{"formula": "amorphous SiO2 with 4.1 OH per nm²", "case": "reaction O-[C4H12NSi]* + MoOCl4 → O-MoCl4(O[C4H12NSi])* at a full inhibitor layer of bis(dimethylamino)dimethylsilane (bound by SiMe2(NMe2)2 + H* → SiC4H12N* + C2H7N; 2.1 per nm²), less one molecule per cell,, 1.45 nm² cell, gas at 10 Pa", "xc": "transition-state theory on optB88-vdW//r²SCAN+rVV10", "remark": "not checked against measurements; one patch of a glass that a learned potential made; the adsorbed precursor is ionized, so this holds only at about one per cell; the product can fall back, so it assumes a further step that takes 1 s; the reference layer relaxed to a lower form; the slab has a lower form; with estimated vibrations", "log10 of the net rate per site in s⁻¹, ignoring competing reactions (250 °C)": -13.4, "log10 of the net rate per site in s⁻¹, ignoring competing reactions (400 °C)": -12.4, "log10 of the net rate per site in s⁻¹, ignoring competing reactions (550 °C)": -12.5}
{"formula": "a-Si3N4 surface bearing 4.3 NH2 groups and 4.3 NH groups per nm²", "case": "reaction [CH3O3S]* + HfCl4 → Cl* + [CH3O3S]HfCl3 at a full inhibitor layer of methanesulfonic acid (bound by MeSO3H + NH2* → CH3SO3* + NH3; 3.4 per nm²), less one molecule per cell,, surface cell area 1.16 nm², p = 10 Pa", "xc": "transition-state theory on rev-vdW-DF2//r²SCAN+rVV10", "remark": "not checked against measurements; its edge-sharing tetrahedra may be unusually reactive; one patch of a glass that a learned potential made; the slab has a lower form; with estimated vibrations", "log10 of the net rate per site in s⁻¹, ignoring competing reactions (150 °C)": -13.5, "log10 of the net rate per site in s⁻¹, ignoring competing reactions (250 °C)": -11.1, "log10 of the net rate per site in s⁻¹, ignoring competing reactions (350 °C)": -9.5}
{"formula": "amorphous Al2O3 film surface with an areal OH density of 7.2/nm²", "case": "reaction SiH3Me → SiH2Me* + H* (SiH3Me = methylsilane), surface cell area 1.11 nm², p = 10 Pa", "xc": "transition-state theory on optB88-vdW//r²SCAN+rVV10", "remark": "r2SCAN+rVV10 missed its lab check on sticking probabilities; includes a surface proton's move; one patch of a glass that a learned potential made; the product can fall back, so it assumes a further step that takes 1 s; the slab has a lower form; with estimated vibrations", "log10 of the net rate per site in s⁻¹, ignoring competing reactions (150 °C)": -17.5, "log10 of the net rate per site in s⁻¹, ignoring competing reactions (250 °C)": -16.9, "log10 of the net rate per site in s⁻¹, ignoring competing reactions (350 °C)": -16.5, "log10 of the net rate per site in s⁻¹, ignoring competing reactions (450 °C)": -16.2}
{"formula": "bare Mo(110)", "case": "reaction iPrOH → OiPr* + H* (by O-H scission; iPrOH = isopropanol), 1.12 nm² cell, gas at 10 Pa", "xc": "transition-state theory on optB88-vdW//r²SCAN+rVV10", "remark": "r2SCAN+rVV10 missed its lab check on sticking probabilities", "log10 of the net rate per site in s⁻¹, ignoring competing reactions (150 °C)": 4.5, "log10 of the net rate per site in s⁻¹, ignoring competing reactions (250 °C)": 4.5, "log10 of the net rate per site in s⁻¹, ignoring competing reactions (350 °C)": 4.4, "log10 of the net rate per site in s⁻¹, ignoring competing reactions (450 °C)": 4.4}
{"formula": "bare Cu(111)", "case": "reaction Ru(EtCp)2 → Ru(EtCp)* + EtCp* (Ru(EtCp)2 = bis(ethylcyclopentadienyl)ruthenium) at a full inhibitor layer of butylamine (bound by BuNH2 → C4H10N* + ½ H2; 6.1 per nm²), 1.48 nm² cell, gas at 10 Pa", "xc": "transition-state theory on r²SCAN+rVV10", "remark": "not checked against measurements; a surface atom is drawn up, over an unknown barrier; from a constrained structure, not a true saddle; its electronic state is in doubt; the final products' energy is unknown; with estimated vibrations", "log10 of the net rate per site in s⁻¹, ignoring competing reactions (150 °C)": -50.3, "log10 of the net rate per site in s⁻¹, ignoring competing reactions (250 °C)": -40.8, "log10 of the net rate per site in s⁻¹, ignoring competing reactions (350 °C)": -34.3}
{"formula": "bare W(110)", "case": "reaction HfCp(NMe2)3 → Hf(C5H5)(NMe2)2* + NMe2* (HfCp(NMe2)3 = (cyclopentadienyl)tris(dimethylamido)hafnium) at a full inhibitor layer of 1-hexyne (bound by BuCCH → C6H9* + ½ H2; 5.4 per nm²), less one molecule per cell,, 1.48 nm² cell, gas at 10 Pa", "xc": "transition-state theory on rev-vdW-DF2//r²SCAN+rVV10", "remark": "not checked against measurements; from a constrained structure, not a true saddle; the final products' energy is unknown; with estimated vibrations", "log10 of the net rate per site in s⁻¹, ignoring competing reactions (150 °C)": -74.6, "log10 of the net rate per site in s⁻¹, ignoring competing reactions (250 °C)": -61.7, "log10 of the net rate per site in s⁻¹, ignoring competing reactions (350 °C)": -52.9}
{"formula": "amorphous HfO2 film surface with an areal OH density of 6.7/nm²", "case": "reaction OH* + aniline → NHPh* + H2O, surface cell area 1.19 nm², p = 10 Pa", "xc": "transition-state theory on rev-vdW-DF2//r²SCAN+rVV10", "remark": "this method missed its lab check on sticking probabilities; one patch of a glass that a learned potential made", "log10 of the net rate per site in s⁻¹, ignoring competing reactions (150 °C)": -1.5, "log10 of the net rate per site in s⁻¹, ignoring competing reactions (250 °C)": -0.7, "log10 of the net rate per site in s⁻¹, ignoring competing reactions (350 °C)": -0.2, "log10 of the net rate per site in s⁻¹, ignoring competing reactions (450 °C)": 0.1}
{"formula": "bare TiN(100) surface", "case": "reaction [C4H7O]* + Ru(PhEt)(Et-chd) → [C4H7O]Ru(PhEt)* + Et-chd (Ru(PhEt)(Et-chd) = (1-ethyl-1,4-cyclohexadiene)(ethylbenzene)ruthenium) at a full inhibitor layer of butanal (bound by butanal → C4H7O* + ½ H2; 5.6 per nm²), less one molecule per cell,, surface cell area 1.78 nm², p = 10 Pa", "xc": "transition-state theory on optB88-vdW//r²SCAN+rVV10", "remark": "not checked against measurements; from a constrained structure, not a true saddle; the separated products may be too high; the true top may be higher; with estimated vibrations", "log10 of the net rate per site in s⁻¹, ignoring competing reactions (150 °C)": -24.2, "log10 of the net rate per site in s⁻¹, ignoring competing reactions (250 °C)": -19.9, "log10 of the net rate per site in s⁻¹, ignoring competing reactions (350 °C)": -16.9}
{"formula": "Ru(0001) (clean surface)", "case": "reaction RuCp2 → C10H9Ru* + H* (by C-H scission; RuCp2 = bis(cyclopentadienyl)ruthenium), surface cell area 1.01 nm², p = 10 Pa", "xc": "transition-state theory on r²SCAN+rVV10", "remark": "this method missed its lab check on sticking probabilities; a higher saddle may lie on the way; assumes that the H is carried off; crowded by its periodic images; the adsorbed molecule has a nearly broken bond", "log10 of the net rate per site in s⁻¹, ignoring competing reactions (150 °C)": 4.2, "log10 of the net rate per site in s⁻¹, ignoring competing reactions (250 °C)": 4.2, "log10 of the net rate per site in s⁻¹, ignoring competing reactions (350 °C)": 4.1, "log10 of the net rate per site in s⁻¹, ignoring competing reactions (450 °C)": 4.1}
{"formula": "wz-CoO(0001) with 5.7 bridging OH nm⁻², as a model of the native oxide on cobalt", "case": "reaction OH* + Hacac → acac* + H2O (Hacac = acetylacetone (enol)), surface cell area 1.40 nm², p = 10 Pa", "xc": "transition-state theory on optB88-vdW//r²SCAN+rVV10", "remark": "r2SCAN+rVV10 missed its lab check on sticking probabilities; this method nearly closes the oxide's gap", "log10 of the net rate per site in s⁻¹, ignoring competing reactions (150 °C)": 4.4, "log10 of the net rate per site in s⁻¹, ignoring competing reactions (250 °C)": 4.2, "log10 of the net rate per site in s⁻¹, ignoring competing reactions (350 °C)": 3.7, "log10 of the net rate per site in s⁻¹, ignoring competing reactions (450 °C)": 3.2}